compound & space group & case & method & HSE06 band gap of the underlying bands, including spin–orbit coupling [eV] \\
\hline
tetragonal Cd$_4$BeTe$_5$ & I$\bar{4}$ & - & r2SCAN's bands fitted to HSE06's (with spin-orbit coupling) & 1.67 \\
orthorhombic RaCd$_2$Sb$_2$ & Pnma & temperature: 600, bands: hse06, carriers: electrons, doping: 19 & r2SCAN's bands fitted to HSE06's (with spin-orbit coupling) & 0.49 \\
tetragonal Li$_2$HgGeTe$_4$ & I$\bar{4}$2m & temperature: 600, bands: hse06, carriers: electrons, doping: 19 & r2SCAN's bands fitted to HSE06's (with spin-orbit coupling) & 0.95 \\
orthorhombic Sn$_5$TeS$_4$ & Cmc2$_1$ & temperature: 600, bands: hse06, carriers: holes, doping: 19 & r2SCAN's bands fitted to HSE06's (with spin-orbit coupling) & 1.44 \\